Calculated properties

When W2PtNi (Pmmm) is calculated with DFT-PBEsol, the DOS within ~0.2 eV of E_F is 0.797 states/eV per atom and the average v_F is 3.560 10⁵ m/s.
When Tl2Ga2SeTe3 (Fmm2) is calculated with HSE06@PBE, the theoretical VBM–CBM gap is 0.91 eV.
We ran DFT (LDA) on Cs2Nb2I3Br3 (Amm2) ((001) biaxial strain, ε = -1%) and found that its E_strained − E_unstrained is 0.895 meV/atom and its average in-plane stress (tensile positive) is -0.455 GPa.
When W2Mo2S5Se3 (P3m1) is calculated with PBE+D3(BJ), the theoretical VBM–CBM gap is 0.41 eV.
We ran MACE-MPA-0 (machine-learned potential) on InAlAsP (P3m1) (remark: without LO-TO splitting) and found that its top zone-centre optical mode is 393 1/cm.
When α-Ti (uniaxial strain ∥ [0001]: +0.75%) is calculated with DFT (LDA), the DOS within ~0.2 eV of E_F is 1.066 states/eV per atom, the average v_F is 2.764 10⁵ m/s, the E_strained − E_unstrained is 0.442 meV/atom and the uniaxial stress (tension positive) is 0.984 GPa.
Measurements on MnTe (P63/mmc) find a formation enthalpy of -108.7 kJ/mol (298 K). We ran DFT-PBEsol on manganese telluride (MnTe) (Fm-3m) (remark: not the ground state) and found that its enthalpy of formation is 0.06 eV atom⁻¹.
When ordered Cd0.5Zn0.5F2 (Cmmm) (uniaxial strain ∥ [100]: -1%) is calculated with DFT-PBEsol, the lattice constant a is 6.896 Å, the b is 7.005 Å, the c lattice constant is 3.327 Å, the ρ is 5.244 g/cc, the average nearest-neighbour interatomic distance is 2.059 Å and the shortest F–neighbor distance in the first coordination shell is 1.981 Å.
We ran DFT-PBEsol on ordered Hf0.5Zr0.5N (P4/mmm) (at a pressure of 6 GPa) and found that its lattice constant a is 3.177 Å, its c lattice constant is 4.489 Å, its ρ is 10.91 g/cc, its average nearest-neighbour interatomic distance is 2.245 Å, its shortest Zr–neighbor distance in the first coordination shell is 2.245 Å and its d_max from Zr to its first coordination shell is 2.247 Å.
When Zr2SnSiO8 (I-4m2) (-1% biaxial strain in the (001) plane) is calculated with HSE06@PBE, the theoretical VBM–CBM gap is 5.20 eV.
We ran DFT-PBE on ordered Hf0.25Zr0.75S2 (P1) (uniaxial strain ∥ [100]: -0.8%) and found that its lattice constant a is 6.124 Å, its b is 6.403 Å, its c lattice constant is 6.416 Å, its ρ is 4.742 g/cc, its average nearest-neighbour interatomic distance is 2.544 Å and its shortest Zr–neighbor distance in the first coordination shell is 2.496 Å.
When ZnSnAs2 (I-42d) is measured, the transverse speed of sound is 2.49 km/s and the Debye temperature is 271 K (from data near 4 K, thermal conductivity). When chalcopyrite ZnSnAs2 is calculated with WC (remark: doubtful), the single-crystal elastic constant C44 is 40.54 GPa, the polycrystalline Poisson's ratio ν (Hill average) is 0.305, the isotropic aggregate V_P is 4.388 km/s, the speed of sound (shear waves, polycrystal) is 2.323 km/s and the Debye temperature Θ_D from the average sound velocity is 263.0 K.
We ran r2SCAN+D4 on Bi2Sb2Se3Te3 (Cm) (at 3 GPa) and found that its theoretical E_g^dir is 0.246 eV.
We ran RPBE on titanium platinum silicide (TiPtSi4) (Amm2) and found that its DOS within ~0.2 eV of E_F is 0.510 states/eV per atom.
When Ta4WCN4 (P3m1) is calculated with PET-OMat-S (machine-learned potential), the average volume per atom is 10.9 Å³ per atom.
We ran PBE+D3 on LiSiNO (Pca21) (-3.6% [010] uniaxial strain, lateral dimensions fixed) and found that its hole effective mass (harmonic mean over directions) is 2.260 m_e.